Calculated properties

- interstitial H near the interface of HfO2/SiO2 on Si(110), 3.4 Å into the Si from interface 1, the upper (110) face of Si against SiO2, bonded to 2 Si at charge +1, bonded to 1 Si at charge -1: HSE06 (remark: one site in one model; this method missed its lab check) isotropic 29Si hyperfine parameter at the most spin-polarized atom in charge state 0 -82.8 MHz